{"formula": "ZnPt3O6", "sg": "Cmmm", "xc": "DFT (r2SCAN)", "cohesive energy with spin-orbit coupling [eV/atom]": 4.26}
{"formula": "Y3TaO7", "sg": "Cmcm", "xc": "DFT (r2SCAN)", "cohesive energy with spin-orbit coupling [eV/atom]": 7.32}
{"formula": "MgIr2O6", "sg": "P4_2/mnm", "xc": "DFT (r2SCAN)", "cohesive energy with spin-orbit coupling [eV/atom]": 4.88}
{"formula": "MnTaV2O8", "sg": "Cmmm", "xc": "DFT (r2SCAN)", "cohesive energy with spin-orbit coupling [eV/atom]": 6.20}
{"formula": "TaO2", "sg": "P2_1/c", "xc": "DFT (r2SCAN)", "cohesive energy with spin-orbit coupling [eV/atom]": 7.24}
{"formula": "Mg2TaN3", "sg": "C2/m", "xc": "DFT (r2SCAN)", "cohesive energy with spin-orbit coupling [eV/atom]": 5.54}
{"formula": "CdI2-type HfS2", "xc": "r2SCAN+rVV10", "cohesive energy with spin-orbit coupling [eV/atom]": 5.95}
{"formula": "NaLa2IrO6", "sg": "P21/c", "xc": "DFT (r2SCAN)", "cohesive energy with spin-orbit coupling [eV/atom]": 5.75}
{"formula": "WO(P2O7)", "sg": "C2/m", "xc": "r2SCAN+rVV10", "cohesive energy with spin-orbit coupling [eV/atom]": 5.74}
{"formula": "Hf3TiO8", "sg": "P-1", "xc": "DFT (r2SCAN)", "cohesive energy with spin-orbit coupling [eV/atom]": 7.44}
{"formula": "Pt", "xc": "DFT (r2SCAN)", "cohesive energy with spin-orbit coupling [eV/atom]": 5.15, "expt.": "cohesive energy 565.7 kJ/mol"}
{"formula": "tetragonal HfO2", "xc": "DFT (r2SCAN)", "cohesive energy with spin-orbit coupling [eV/atom]": 7.65, "expt.": "HfO2 (phase not stated): cohesive energy 7.815 eV per atom (heats of formation)"}